DFT results

xifengite (Fe5Si3), Ti(Fe) center (15-fold site), 1 in 20; PBEsol+DMFT (remark: doubtful: the result may owe much to the strain of another method's geometry); maximum PM-phase persistent d-shell moment 1.826 Bohr magnetons; largest instantaneous d-shell magnetic moment 2.339 Bohr magnetons
SrCo2GeN(100) surface [Cmcm, No. 63], 3.9 Å film; PBEsol+DMFT; maximum PM-phase persistent d-shell moment 0.421 Bohr magnetons; largest instantaneous d-shell magnetic moment 1.526 Bohr magnetons; mass enhancement factor 1.557
RhAsS [Pca21]; PBEsol+DMFT; maximum PM-phase persistent d-shell moment 0.000 Bohr magnetons; largest instantaneous d-shell magnetic moment 1.161 Bohr magnetons
CoTi2S4(001) surface [C2/m, No. 12], 10.2 Å film; PBEsol+DMFT; maximum PM-phase persistent d-shell moment 0.751 Bohr magnetons; largest instantaneous d-shell magnetic moment 1.549 Bohr magnetons; mass enhancement factor 2.030
Ir2CuO6 [P42/mnm], (100) surface, 4.5 Å film; PBEsol+DMFT; maximum PM-phase persistent d-shell moment 0.442 Bohr magnetons; largest instantaneous d-shell magnetic moment 0.949 Bohr magnetons; mass enhancement factor 1.466
V3C [Cmcm, No. 63], Ta(V) center (15-fold site), 1 in 18; PBEsol+DMFT; maximum PM-phase persistent d-shell moment 0.135 Bohr magnetons; largest instantaneous d-shell magnetic moment 1.817 Bohr magnetons
Co2NiAl [I-4m2, No. 119], neutral Ni(Co) center (site 2 of 2), 32-atom cell; PBEsol+DMFT; maximum PM-phase persistent d-shell moment 0.907 Bohr magnetons; largest instantaneous d-shell magnetic moment 1.603 Bohr magnetons
Mo2CrRuN4(10-10) surface [P-3m1, No. 164], 12.2 Å film; PBEsol+DMFT; maximum PM-phase persistent d-shell moment 1.415 Bohr magnetons; largest instantaneous d-shell magnetic moment 2.291 Bohr magnetons; mass enhancement factor 1.815